A neutral Zr vacancy (next to 6 N) in Zr8Ge2C3N3 (P-3m1) (48-atom cell) was studied in r²SCAN, where its DOS near EF (about ±0.4 eV) equals 0.279 states/eV per atom.

The neutral Te_Pt defect in Pt3SeTe5 (#157) (supercell size: 27 atoms) was studied in GGA-PBEsol, where its DOS near EF (about ±0.4 eV) equals 0.427 states/eV per atom.

Within DFT-LDA, Mg2Zr2Cd (#139) is found to have a DOS near EF (about ±0.4 eV) of 0.887 states/eV per atom.

Within EV93, Ni35Si (#187) is found to have a DOS near EF (about ±0.4 eV) of 1.520 states/eV per atom, a spin polarization around the Fermi energy of -70.57 % and a maximum local spin moment of 0.684 μB.

A neutral Ga vacancy (5-fold site) in LaRhNiGa2 (P4/nmm) (30-atom cell) was studied in GGA-PBEsol, where its DOS near EF (about ±0.4 eV) equals 0.593 states/eV per atom.

Within HSE, the Mo_Ta defect in Ba2TiTaO6 (#225) (site fraction 1/4) is found to have a DOS near EF (about ±0.4 eV) of 0.077 states/eV per atom and a maximum local spin moment of 1.798 μB.

Y8SbTe4Se3 (#166) was studied in r²SCAN, where its DOS near EF (about ±0.4 eV) equals 0.435 states/eV per atom.

Within GGA-PBEsol, the neutral V_Cu defect (next to 4 Al and 8 Pt) in Pt3Cu2Al3 (#99) (supercell size: 32 atoms) is found to have a DOS near EF (about ±0.4 eV) of 0.380 states/eV per atom.

A neutral Ru-on-Co antisite in MnRuCoGa (F-43m) (32-atom cell) was studied in BEEF-vdW, where its DOS near EF (about ±0.4 eV) equals 0.730 states/eV per atom, its spin polarization around the Fermi energy equals 68.92 %, its total spin moment ms of the cell equals 23.77 μB and its maximum local spin moment equals 2.744 μB.

Within r2SCAN+SOC, Li substituting for Si in C40 TaSi2 (P6422) (16.7% Li) is found to have a DOS near EF (about ±0.4 eV) of 0.455 states/eV per atom.

Within r2SCAN+rVV10, MgCo6P4 (#187) is found to have a DOS near EF (about ±0.4 eV) of 0.537 states/eV per atom.

Within rev-vdW-DF2, the neutral V_Al defect in Ir7Al (#225) (supercell size: 32 atoms) (remark: doubtful) is found to have a DOS near EF (about ±0.4 eV) of 0.826 states/eV per atom.

The In_Mg defect in MgLa5Sc2 (#107) (site fraction 1/4) was studied in r²SCAN (remark: doubtful: the cells may differ in a second way, such as a distortion that only some of them made, so their differences needn't come from the stated change), where its DOS near EF (about ±0.4 eV) equals 1.329 states/eV per atom.

Within MS1, a neutral Cu vacancy (next to 12 Cu) in Cu7Si (Fm-3m) (32-atom cell) is found to have a DOS near EF (about ±0.4 eV) of 0.270 states/eV per atom.

Within r²SCAN, the neutral Al_Co defect in Hf3RhCo2Al3 (#157) (supercell size: 27 atoms) is found to have a DOS near EF (about ±0.4 eV) of 0.517 states/eV per atom.

Within DFT-LDA, Bi substituting for S in PtRh2S4 (I41/amd) (1 in 16) is found to have a DOS near EF (about ±0.4 eV) of 0.499 states/eV per atom.